Simulation summary

Compound  Space group  Method  Plasma energy of the free electrons [eV]
Ta4N5  I4/m  r2SCAN+rVV10, from the optical spectrum  5.38
HgTe2  P-4m2  r2SCAN+rVV10, from the optical spectrum  5.49
Cu5Li2S5  R3m  r2SCAN, from the optical spectrum  3.06
Hf2Ca3N4  P-3m1  r2SCAN, from the optical spectrum  2.95
Ta8CN7  Fm-3m  r2SCAN, from the optical spectrum  7.89
Sc2Ca3S5  C2/m  r2SCAN, from the optical spectrum  3.16
Ag2Ba3Li2KPo2Te6  Cmm2  r2SCAN+rVV10, from the optical spectrum  4.57
CaMoO3  Pnma  r2SCAN, from the optical spectrum  2.34